Calculated properties

magnetoplumbite (lead hexaferrite)
functional: PBE0
spin moment of Fe: 4.00 μB
spin moment of O: 0.39 μB

CeB4 [P4/mbm]
functional: vdW-DF-cx
energy of formation: -0.64 eV per atom